Computed values

amorphous In-Ga-O with In:Ga = 1:5, O atom (bonded to 2 In and 1 Ga; 2.59 Å from the defect) at an O vacancy with one H 3.0 Å away (charge -1; as H on metal; the missing O was bonded to 3 Ga; the metals nearest to the vacant site are Ga at 1.4 Å, Ga at 1.7 Å, Ga at 2.2 Å, Ga at 3.5 Å and Ga at 3.5 Å) | HSE06 on r2SCAN geometries (remark: such values missed their lab check; a learned potential made the glass; metals trap two of the electrons, and in HSE06 such forms are almost never as stable as charge +1; includes a lasting rearrangement of the glass) | quadrupole coupling C_Q of ¹⁷O: 6.27 MHz
amorphous Ga-Zn-O with Ga:Zn = 2:1, O atom (bonded to 2 Ga and 1 Zn at 1.83 to 1.96 Å), defect-free, melt-quenched sample 5 | DFT-r2SCAN (remark: such values missed their lab check; a learned potential made the glass) | quadrupole coupling C_Q of ¹⁷O: 5.20 MHz | field-gradient asymmetry η: 0.19
non-crystalline In–Ga–Zn oxide with [In]:[Ga]:[Zn] = 10:1:1, O atom (bonded to 4 In at 2.15 to 2.24 Å), defect-free, melt-quenched sample 7 | HSE06 on r2SCAN geometries (remark: such values missed their lab check; a learned potential made the glass) | quadrupole coupling C_Q of ¹⁷O: 1.48 MHz
amorphous In-Ga-Zn oxide (In:Ga:Zn = 3:2:1), O atom (bonded to 2 In and 2 Ga; 2.51 Å from the defect) at an O vacancy holding one H (charge -1; as H on metal; the missing O was bonded to 2 In and 2 Ga; nearest metals Ga at 1.7 Å, Ga at 1.9 Å, In at 2.9 Å, In at 3.4 Å and In at 3.4 Å) | LAK on r2SCAN geometries (remark: such values missed their lab check; a learned potential made the glass; it may ionize in a larger cell; metals trap two of the electrons, and in HSE06 such forms are almost never as stable as charge +1; includes a lasting rearrangement of the glass) | quadrupole coupling C_Q of ¹⁷O: 3.11 MHz
amorphous Ga-Zn-O with Ga:Zn = 5:1, O atom (bonded to 3 Ga; 2.09 Å from the defect) at an O vacancy holding two H (charge 0; as two H on metals; the missing O was bonded to 3 Ga; nearest metals Ga at 1.7 Å, Ga at 1.9 Å, Ga at 2.0 Å, Ga at 3.2 Å and Zn at 3.2 Å) | LAK on r2SCAN geometries (remark: such values missed their lab check; a learned potential made the glass; includes a lasting rearrangement of the glass) | quadrupole coupling C_Q of ¹⁷O: 3.03 MHz
amorphous In-Ga oxide (In:Ga = 2:1), O atom (bonded to 3 In and 1 Ga at 1.90 to 2.36 Å), defect-free, quenched sample 3 | DFT-r2SCAN (remark: such values missed their lab check; a learned potential made the glass) | quadrupole coupling C_Q of ¹⁷O: -1.40 MHz | field-gradient asymmetry η: 0.67
amorphous In-Zn-O with In:Zn = 2:1, O atom (bonded to 2 In and 2 Zn; 3.75 Å from the defect) at an O vacancy holding two H (charge +2; as one H on metal and a hydroxyl; the missing O was bonded to 4 In; nearest metals In at 1.9 Å, In at 2.0 Å, In at 2.4 Å, In at 2.6 Å and In at 3.3 Å) | HSE06 on r2SCAN geometries (remark: such values missed their lab check; a learned potential made the glass; includes a lasting rearrangement of the glass; the sign means little, as η is near 1) | quadrupole coupling C_Q of ¹⁷O: -4.30 MHz
non-crystalline In–Ga–Zn oxide with [In]:[Ga]:[Zn] = 2:3:1, O atom (of a hydroxyl; neighbours Zn at 1.88 Å (which has 4 O), In at 2.11 Å (6 O); H at 0.980 Å; 0.98 Å from the defect) at interstitial H (charge -1; as a hydroxyl; nearest metals Zn at 2.3 Å, Ga at 2.5 Å, In at 2.7 Å, In at 3.0 Å and Ga at 3.1 Å) | DFT-r2SCAN (remark: such values missed their lab check; a learned potential made the glass; it may ionize in a larger cell; metals trap two of the electrons, and in HSE06 such forms are almost never as stable as charge +1; includes a lasting rearrangement of the glass; the sign means little, as η is near 1) | quadrupole coupling C_Q of ¹⁷O: 5.49 MHz | field-gradient asymmetry η: 0.93
amorphous In-Zn-O with In:Zn = 5:1, O atom (bonded to 2 In and 2 Zn; 3.04 Å from the defect) at an O vacancy (charge +2; the missing O was bonded to 2 In and 1 Zn; nearest metals Zn at 2.1 Å, In at 2.5 Å, In at 2.5 Å, Zn at 2.6 Å and In at 3.4 Å) | HSE06 on r2SCAN geometries (remark: such values missed their lab check; a learned potential made the glass) | quadrupole coupling C_Q of ¹⁷O: -3.39 MHz
amorphous In-Ga oxide (In:Ga = 1:2), O atom (bonded to 1 In and 2 Ga; 2.88 Å from the defect) at interstitial H (charge -1; as H on metal; nearest metals Ga at 1.7 Å, In at 2.1 Å, Ga at 2.5 Å, Ga at 3.1 Å and Ga at 3.4 Å) | HSE06 on r2SCAN geometries (remark: such values missed their lab check; a learned potential made the glass; usually not the lowest form at this charge) | quadrupole coupling C_Q of ¹⁷O: 5.62 MHz
amorphous Ga-Zn oxide (Ga:Zn = 1:1), O atom (bonded to 3 Ga; 1.87 Å from the defect) at interstitial H (charge -1; as a hydroxyl; nearest metals Zn at 2.2 Å, Zn at 2.5 Å, Ga at 2.7 Å, Ga at 2.8 Å and Ga at 3.0 Å) | HSE06 on r2SCAN geometries (remark: such values missed their lab check; a learned potential made the glass; metals trap two of the electrons; the sign means little, as η is near 1) | quadrupole coupling C_Q of ¹⁷O: -4.68 MHz
non-crystalline In–Ga–Zn oxide with [In]:[Ga]:[Zn] = 1:1:4, O atom (bonded to 2 In and 2 Zn; 3.05 Å from the defect) (the higher in coupling of 2 such) at an O vacancy holding one H (charge -1; as H on metal; the missing O was bonded to 1 In, 1 Ga and 2 Zn; nearest metals Ga at 1.9 Å, Zn at 2.1 Å, In at 2.4 Å, Zn at 2.6 Å and In at 3.3 Å) | LAK on r2SCAN geometries (remark: such values missed their lab check; a learned potential made the glass; it may ionize in a larger cell; metals trap two of the electrons, and in HSE06 such forms are almost never as stable as charge +1) | quadrupole coupling C_Q of ¹⁷O: 2.25 MHz
non-crystalline In–Ga–Zn oxide with [In]:[Ga]:[Zn] = 2:1:3, O atom (bonded to 1 In, 1 Ga and 2 Zn; 3.76 Å from the defect) at an O vacancy with two H 3.6 and 3.9 Å away (charge +2; as one H on metal and a hydroxyl; the missing O was bonded to 1 In and 3 Zn; the metals nearest to the vacant site are Zn at 1.7 Å, Zn at 2.2 Å, Zn at 2.2 Å, In at 2.5 Å and Zn at 3.0 Å) | HSE06 on r2SCAN geometries (remark: such values missed their lab check; a learned potential made the glass) | quadrupole coupling C_Q of ¹⁷O: 1.87 MHz
amorphous In-Zn oxide (In:Zn = 1:3), O atom (bonded to 2 In and 2 Zn; 2.10 Å from the defect) at an O vacancy holding two H (charge 0; as two H on metals; the missing O was bonded to 3 In and 1 Zn; nearest metals In at 1.7 Å, Zn at 2.3 Å, In at 2.4 Å, In at 2.7 Å and In at 3.6 Å) | LAK on r2SCAN geometries (remark: such values missed their lab check; a learned potential made the glass; the sign means little, as η is near 1) | quadrupole coupling C_Q of ¹⁷O: -2.35 MHz
a-InGaZnO4 cooled at a rate of 3 × 10¹² K/s, O atom (bonded to 1 In, 1 Ga and 1 Zn; 3.79 Å from the defect) at interstitial H (charge -1; as a hydroxyl; nearest metals Ga at 2.4 Å, Ga at 2.4 Å, Zn at 2.6 Å, Ga at 3.2 Å and Ga at 3.3 Å) | HSE06 on r2SCAN geometries (remark: such values missed their lab check; a learned potential made the glass; it may ionize in a larger cell; metals trap two of the electrons, and in HSE06 such forms are almost never as stable as charge +1) | quadrupole coupling C_Q of ¹⁷O: 5.35 MHz
non-crystalline In–Ga–Zn oxide with [In]:[Ga]:[Zn] = 1:4:1, O atom (bonded to 2 In and 2 Ga at 1.94 to 2.31 Å), defect-free, melt-quenched sample 7 | HSE06 on r2SCAN geometries (remark: such values missed their lab check; a learned potential made the glass) | quadrupole coupling C_Q of ¹⁷O: 1.44 MHz
am-Ga2O3, O atom (bonded to 3 Ga; 1.94 Å from the defect) at an O vacancy (charge 0; the missing O was bonded to 3 Ga; nearest metals Ga at 2.1 Å, Ga at 2.1 Å, Ga at 2.3 Å, Ga at 3.0 Å and Ga at 3.2 Å) | HSE06 on r2SCAN geometries (remark: such values missed their lab check; a learned potential made the glass) | quadrupole coupling C_Q of ¹⁷O: 5.93 MHz
non-crystalline In–Ga–Zn oxide with [In]:[Ga]:[Zn] = 2:1:2, O atom (bonded to 1 In, 1 Ga and 1 Zn; 3.89 Å from the defect) at an O vacancy (charge 0; the missing O was bonded to 2 In and 2 Ga; nearest metals In at 1.9 Å, Ga at 2.1 Å, Ga at 2.2 Å, In at 2.4 Å and Zn at 2.9 Å) | LAK on r2SCAN geometries (remark: such values missed their lab check; a learned potential made the glass; it may ionize in a larger cell) | quadrupole coupling C_Q of ¹⁷O: 5.36 MHz